According to LAK with a full core hole on r2SCAN geometries, an O atom (of a hydroxyl; neighbours Ga at 1.88 Å (which has 4 O), In at 2.15 Å (5 O); H at 0.966 Å; 0.97 Å from the defect) at interstitial H (charge +1; as a hydroxyl; nearest metals Ga at 2.4 Å, In at 2.6 Å, Zn at 3.2 Å, Zn at 3.4 Å and Ga at 3.8 Å) in InGaZnO$_4$ (amorphous, low density, 5.24 g/cm³) (convolved with a 1 eV broadening function, energies calibrated on the observed peak of ZnO) (remark: not checked against measurements; a learned potential made the glass; the structure isn't a minimum in HSE06) has a peak cross-section of the O K-edge absorption (1st of 4 peaks) of 1.19 Mb, a peak cross-section of the O K-edge absorption (2nd of 4 peaks) of 1.05 Mb, a peak cross-section of the O K-edge absorption (3rd of 4 peaks) of 0.66 Mb and a peak cross-section of the O K-edge absorption (4th of 4 peaks) of 0.54 Mb.